Within r²SCAN+rVV10, Fr2AgBi [Cmcm] is found to have an effective mass of electrons along the crystallographic c axis of 0.16 mₑ, a m_e* along b of 0.17 mₑ and an electron effective mass along a of 0.17 mₑ.

Within r2SCAN meta-GGA, LuCd3 [Cmcm] (remark: metallic, and in good metals electrons carry most of the heat) is found to have a bulk/shear modulus ratio of 2.06, a P-wave velocity V_P of 3.39 km/s, a transverse wave speed c_T of 1.84 km/s, an average acoustic velocity of 2.06 km/s, a Debye temperature θ_D of 217 K and a lower limit of lattice thermal conductivity of 0.49 W/(m K).

Within r2SCAN meta-GGA, TbNiSi2 [Cmcm] is found to have a Tb 5d PDOS per atom integrated over occupied states of 2.4, a mean energy of the filled terbium 5d states measured from the Fermi level of -2.96 eV, a Ni 3d PDOS per atom integrated over occupied states of 8.9, a mean energy of the filled nickel 3d states measured from the Fermi level of -2.68 eV, a Si 3p PDOS per atom integrated over occupied states of 2.9 and a mean energy of the filled silicon 3p states measured from the Fermi level of -3.78 eV.

Within r2SCAN meta-GGA, PrNi2Sb2 [P4/nmm] is found to have a Fermi-level density of states g(E_F) in the presence of SOC of 0.41 per eV per atom.